| Compound | Symmetry | System | Method | Remark | Result | measured |
|---|---|---|---|---|---|---|
| AuAg3 | P63/mmc | substitutional nickel on the gold site (NiAu), 1 in 6 | GGA-PBEsol | doubtful | density of states within about 0.4 eV of the Fermi level 0.302 states/eV per atom | - |
| SnGe2 | P3m1 | neutral tin monovacancy (VSn) (site 2 of 2), 24-atom cell | SCAN | - | density of states within about 0.4 eV of the Fermi level 0.271 states/eV per atom | - |
| HfWTi2O8 | Cmm2 | neutral titanium monovacancy (VTi) (site 2 of 2), 24-atom cell | optB88-vdW | - | density of states within about 0.4 eV of the Fermi level 0.000 states/eV per atom | - |
| silver | Fm-3m | - | GGA-PBEsol | - | density of states within about 0.4 eV of the Fermi level 0.280 states/eV per atom; Drude plasma energy (mean over directions) 9.207 eV; resistivity times mean free path, ρλ (mean over directions) 8.364 10⁻¹⁶ Ω m² | plasma energy = 9.01 eV |
| Sc3NSe3 | P-62m | - | DFT-LDA | - | density of states within about 0.4 eV of the Fermi level 0.108 states/eV per atom | - |
| CoNi3Si8 | Pmmm | - | LAK | - | density of states within about 0.4 eV of the Fermi level 0.141 states/eV per atom | - |
| TiHfCN | R3m | neutral nitrogen monovacancy (VN), 28-atom cell | MS2 | - | density of states within about 0.4 eV of the Fermi level 0.271 states/eV per atom | - |
| diamond-cubic Ge | Fd-3m | As substituting for Ge, 1 in 32 | MS2 | - | density of states within about 0.4 eV of the Fermi level 0.191 states/eV per atom | - |
| Li2RhPtGa4 | R-3m | neutral rhodium on the lithium site (RhLi), 32-atom cell | DFT-LDA | - | density of states within about 0.4 eV of the Fermi level 0.326 states/eV per atom | - |
| Z phase (NbCrN) | - | substitutional copper on the chromium site (CuCr), under -1.2% of biaxial strain in the (001) plane, 25% Cu | LAK | - | density of states within about 0.4 eV of the Fermi level 0.434 states/eV per atom | - |
| SrCu2O3 | Cmmm | neutral O vacancy (6-fold site), 36-atom cell | GGA-PBEsol | - | density of states within about 0.4 eV of the Fermi level 0.330 states/eV per atom | - |
| HfZr2N3 | P-6m2 | substitutional tungsten on the hafnium site (WHf), 25% W | GGA-PBEsol | - | density of states within about 0.4 eV of the Fermi level 0.301 states/eV per atom | - |
| Si6C5Ge | P1 | neutral silicon monovacancy (VSi) (site 4 of 6), 36-atom cell | GGA-PBE | - | density of states within about 0.4 eV of the Fermi level 0.182 states/eV per atom | - |
| palladium ditelluride | P-3m1 | - | GGA-PBE | - | density of states within about 0.4 eV of the Fermi level 0.482 states/eV per atom | - |
| Hf4Nb2CN5 | P-3m1 | - | GGA-PBE | - | density of states within about 0.4 eV of the Fermi level 0.242 states/eV per atom | - |
| Ge3C | P3m1 | neutral germanium monovacancy (VGe) (site 2 of 6), 32-atom cell | GGA-PBE | - | density of states within about 0.4 eV of the Fermi level 0.190 states/eV per atom | - |
| HfWO4 | P-1 | Nb substituting for W, 25% Nb | GGA-PBE | - | density of states within about 0.4 eV of the Fermi level 0.474 states/eV per atom | - |
| Ru2RhPt | Pmm2 | substitutional gold on the ruthenium site (AuRu) (next to 2 Pt, 4 Rh and 6 Ru), 25% Au | SCAN | - | density of states within about 0.4 eV of the Fermi level 1.326 states/eV per atom | - |
| ReMoO6 | P4mm | - | GGA-PBE | - | density of states within about 0.4 eV of the Fermi level 0.176 states/eV per atom | - |
| Ti2Cd | I4/mmm | neutral cadmium monovacancy (VCd), 27-atom cell | r²SCAN | - | density of states within about 0.4 eV of the Fermi level 0.719 states/eV per atom | - |
| spinel CuCr2Se4 | - | - | GGA-PBE | - | density of states within about 0.4 eV of the Fermi level 0.362 states/eV per atom; spin polarisation near the Fermi level 63.82 %; largest spin moment on one atom 2.840 μB | ordered moment = 2.3179 μB (spinel, for Cr, 298 K, B site) |
| TaRu3 | Pm-3m | - | GGA-PBE | - | density of states within about 0.4 eV of the Fermi level 1.115 states/eV per atom | - |
| CaCuP | P63/mmc | neutral Ca vacancy, 24-atom cell | GGA-PBEsol | - | density of states within about 0.4 eV of the Fermi level 0.221 states/eV per atom | - |
| IrPtCu2Al8 | P422 | - | GGA-PBEsol | - | density of states within about 0.4 eV of the Fermi level 0.392 states/eV per atom | - |
| MgLaGa | P31m | Sn substituting for Mg, 1 in 9 | GGA-PBEsol | - | density of states within about 0.4 eV of the Fermi level 0.612 states/eV per atom | - |
| hcp Pd | P63/mmc | (10-10) surface, 11.8 Å film | r²SCAN | doubtful | density of states within about 0.4 eV of the Fermi level 1.439 states/eV per atom | - |
| CdMg4SeTe4 | R-3m | substitutional antimony on the magnesium site (SbMg) (next to 6 Te), 6.25% Sb | optB86b-vdW | - | density of states within about 0.4 eV of the Fermi level 0.096 states/eV per atom | - |
| CuCdAsBr | - | sheet | r²SCAN | - | density of states within about 0.4 eV of the Fermi level 0.268 states/eV per atom | - |
| Ti2OSSe | P-6m2 | - | rev-vdW-DF2 | - | density of states within about 0.4 eV of the Fermi level 0.661 states/eV per atom | - |
| 1T'-molybdenum ditelluride | - | - | rev-vdW-DF2 | - | density of states within about 0.4 eV of the Fermi level 0.350 states/eV per atom | - |
| Ti6CN5 | C2/m | - | GGA-PBEsol | - | density of states within about 0.4 eV of the Fermi level 0.383 states/eV per atom | - |
| ordered Sn0.5Ge0.5 | Iba2 | - | GGA-PBE | - | density of states within about 0.4 eV of the Fermi level 0.257 states/eV per atom | - |